formula, space group, system, functional, remark, surface energy γ [J/m²]
CuNiSc2, "Fm-3m, No. 225", "(331) facet, spin-paired calculation", r2SCAN+rVV10, -, 1.68
Ag2SiTe4Zn, "I-42m, No. 121", (001) facet, DFT-r2SCAN, may be polar, 0.78
La2O4Sr, "I-42d, No. 122", (211) facet, DFT-r2SCAN, -, 0.98
Ge3AsP, C2/m, (100) surface, DFT-r2SCAN, -, 0.31
As2GaNaSi3, "R3m, No. 160", (0001) facet, DFT-r2SCAN, -, 0.42
Cd2Hg, "P63/mmc, No. 194", (10-12) facet, r2SCAN+rVV10, -, 0.59
Na2Sn2S3, I213, (310) surface, r2SCAN+rVV10, -, 0.47
Ba5O6Y, "C2/m, No. 12", (10-1) facet, DFT-r2SCAN, -, 0.41
Ga2Pt2Zn, "P-3m1, No. 164", (0001) facet, DFT-r2SCAN, -, 1.19
Li3Pd, "Fm-3m, No. 225", (100) facet, DFT-r2SCAN, -, 0.71
CsGeTe2, P21/c, (011) surface, r2SCAN+rVV10, -, 0.22
Ba3P, "P63/mcm, No. 193", (10-10) facet, r2SCAN+rVV10, -, 0.25
ReSi2W, "P-6m2, No. 187", (11-24) facet, DFT-r2SCAN, -, 2.72
Sc3B4O, P63/mmc, (10-14) surface, DFT-r2SCAN, -, 2.35
ordered Cd0.8Zn0.2O, "R3m, No. 160", (11-23) facet, DFT-r2SCAN, -, 1.02
As2KPZn4, "R-3m, No. 166", (10-11) facet, r2SCAN+rVV10, -, 0.54
ordered In1.5Ga0.5O3, "R3, No. 146", (10-14) facet, DFT-r2SCAN, may be polar, 1.49
Mg3PbO, Pm-3m, (310) surface, r2SCAN+rVV10, -, 0.99
aluminium perrhenate (AlRe3O12), "R3m, No. 160", (10-11) facet, DFT-r2SCAN, may be polar, 0.27
As2CdMg2, "I41/acd, No. 142", (112) facet, DFT-r2SCAN, -, 0.50
TlInGaI3, P21/m, (010) surface, r2SCAN+rVV10, -, 0.26
AsSSbTe2, "R3m, No. 160", (11-20) facet, r2SCAN+rVV10, -, 0.44
w-boron monoarsenide, -, (11-20) facet, r2SCAN+rVV10, -, 1.54
BeMgSi, "F-43m, No. 216", (110) facet, DFT-r2SCAN, -, 1.18